DFT results

r²SCAN gives BaSSb (P4/nmm, #129) a heat of formation of -1.30 eV atom⁻¹.